When interstitial Pt in InAlP2 (P-4m2) is calculated with DFT-HSE06, the shortest Pt–P separation, defect charge +1 is 2.24 Å and the shortest Pt–P separation, defect charge 0 is 2.35 Å.